Cs$_5$HI$_4$ (space group No. 83) / r²SCAN+rVV10 / density-of-states mass of the electrons: 0.89 mₑ / density-of-states mass of the holes: 3.35 mₑ / electrons' least distance to the next band, among the states near their edge: 0.00 eV / electron mass in the lightest direction: 0.45 mₑ / electron mass in the heaviest direction: 0.92 mₑ / distance from the electrons' edge to the other spin's: 0.00 eV
LaCu3Al2 (space group Cmmm), (201) surface / r2SCAN / work function: 3.72 eV
LuPaO$_4$ (space group No. 123) / HSE06 / net moment: 0.00 μB per atom
manganese monogermanide (space group No. 198) / r2SCAN / shear modulus: 58 GPa / Young's modulus: 138 GPa
Ti$_{11}$Si$_6$Te$_2$ (space group No. 64) / r2SCAN / theoretical band gap: 0.00 eV
ZnBe$_3$Se$_4$ (space group No. 31), As-on-Se substitution (As$_{Se}$) / r²SCAN, against HSE06's band edges / defect's acceptor level, above the valence-band top: 1.06 eV / defect's deepest level, from the nearer band edge: 1.06 eV / peak energy of the acceptor's emission: 2.41 eV / defect's classical barrier to capture: 3.79 eV
BaPtSe$_2$(010) (space group No. 63) / r²SCAN+rVV10 / surface energy: 0.55 J/m²
(NH$_4$)$_3$CsSn$_4$F$_{12}$(011) (space group No. 1) / r2SCAN / surface energy: 0.15 J/m²
IrSn$_2$Si (space group No. 14) / r2SCAN / theoretical band gap: 0.00 eV
LiSbN$_2$ (space group No. 141) / r²SCAN+rVV10 / shear modulus: 100 GPa / Young's modulus: 243 GPa
NaBaZrSbO$_6$ (space group No. 146) / r2SCAN / density: 5.78 g/cm³ / energy above competing phases: 8 meV/atom / cohesive energy: 5.52 eV/atom
Ba$_2$Ca$_3$Si$_2$N$_6$(001) (space group No. 12) / r2SCAN / surface energy: 0.72 J/m²
CsZr$_5$N$_6$ (space group No. 194) / r²SCAN+rVV10 / bulk modulus: 180 GPa
CaB$_2$C$_2$ (space group No. 140) / r2SCAN / energy of formation: -0.43 eV per atom
CaY$_4$GaS$_4$(310) (space group No. 87) / r2SCAN (remark: on (310), N next to Y, H to Ga and Y) / barrier to splitting adsorbed NH3 in r2SCAN: 0.82 eV / transition-state energy for splitting NH3 in r2SCAN: -0.14 eV
Bi$_2$Ge$_3$Te$_6$ (space group No. 186) / optB86b-vdW / net moment: 0.00 μB per atom
SnGe9 (space group I-4), (101) surface / r²SCAN+rVV10 / surface energy: 1.20 J/m²
Nb$_4$BS$_4$ (space group No. 140) / r2SCAN / density: 3.56 g/cm³ / energy above competing phases: 184 meV/atom / cohesive energy: 5.88 eV/atom / states at Fermi level: 0.21 per eV per atom
ThGe (space group No. 194) / r2SCAN / density: 7.35 g/cm³ / energy above competing phases: 402 meV/atom / cohesive energy: 5.42 eV/atom / states at Fermi level: 0.09 per eV per atom [measured: ThGe (NaCl type, Fm-3m): density = 9.17 g/cm³ (X-ray)]
KHg4Ga5S12 (space group P1) / r2SCAN / electronic permittivity: 5.90 / lowest optical vibration at Γ: 31 cm⁻¹ / highest vibration at Γ, with the longitudinal shift: 382 cm⁻¹
CsIn2AsSe2 (space group P-4m2) / r²SCAN+rVV10 / volume: 31.2 Å³ per atom
La5Al3Ge3O18 (space group P-1) / HSE06 / theoretical band gap: 4.89 eV
Cu$_2$Ti$_3$O$_8$ (space group No. 12) / r²SCAN+U+rVV10 / largest atomic moment: 0.71 μB / magnetisation: 0.00 T / lead of parallel spins over the best other order: -5 meV per magnetic atom
Pr$_3$Sm$_2$Ge$_3$(211) (space group No. 83) / r2SCAN / surface energy: 0.96 J/m²